Compound & Space group & System & Method & Calculated E$_{g}$ [eV] \\
\hline
TaPd$_{2}$ & No. 71 & biaxially strained by -1.5% in the (100) plane & DFT (PBEsol) & 0.00 \\